Computed values

Within r²SCAN+rVV10, C15H15NO8 (space group P-1) is found to have an average Bader charge of C of 0.40 e, an average Bader charge of H of 0.12 e, an average Bader charge of O of -1.01 e and an average Bader charge of N of 0.35 e.
intermetallic Ta2RhAu (space group I4/mmm, No. 139) was studied in r²SCAN, where its average Bader charge of Ta equals 1.02 e, its average Bader charge of Rh equals -0.84 e and its average Bader charge of Au equals -1.20 e.
Within r²SCAN+rVV10, CsCdBr3 (space group P63/mmc) is found to have an average Bader charge of Cs of 0.87 e, an average Bader charge of Cd of 1.07 e and an average Bader charge of Br of -0.64 e.
Within r²SCAN, intermetallic FeCo3 (space group Imma, No. 74) is found to have an average Bader charge of Fe of 0.27 e and an average Bader charge of Co of -0.09 e.
Within r²SCAN+rVV10, the lanthanum bismuth antimonide LaBi2Sb (space group P4/mmm, No. 123) is found to have an average Bader charge of La of 1.47 e, an average Bader charge of Bi of -0.37 e and an average Bader charge of Sb of -0.73 e.
Within r²SCAN, ScAgGe (space group P-62m) is found to have an average Bader charge of Sc of 1.58 e, an average Bader charge of Ag of -0.49 e and an average Bader charge of Ge of -1.09 e.
intermetallic Co3NiRh4 (space group I4/mmm, No. 139) was studied in r²SCAN, where its average Bader charge of Co equals 0.40 e, its average Bader charge of Ni equals 0.13 e and its average Bader charge of Rh equals -0.33 e.
intermetallic Ba2PdZn3Ga4 (space group P-4m2, No. 115) was studied in r²SCAN, where its average Bader charge of Ba equals 1.23 e, its average Bader charge of Pd equals -0.76 e, its average Bader charge of Zn equals -0.26 e and its average Bader charge of Ga equals -0.23 e.
Within r²SCAN, intermetallic PuSn2 (space group I41/amd, No. 141) is found to have an average Bader charge of Pu of 1.07 e and an average Bader charge of Sn of -0.54 e.
Within r²SCAN, the iridium antimonide IrSb (space group P63/mmc, No. 194) is found to have an average Bader charge of Ir of -0.73 e and an average Bader charge of Sb of 0.73 e.
intermetallic V3Rh3Pt2 (space group Pmmm, No. 47) was studied in r²SCAN, where its average Bader charge of V equals 1.19 e, its average Bader charge of Rh equals -0.47 e and its average Bader charge of Pt equals -1.07 e.
Sr2YCu2GaO7 (space group Ima2) was studied in r²SCAN, where its average Bader charge of Sr equals 1.61 e, its average Bader charge of Y equals 2.23 e, its average Bader charge of Cu equals 1.08 e, its average Bader charge of Ga equals 1.84 e and its average Bader charge of O equals -1.35 e.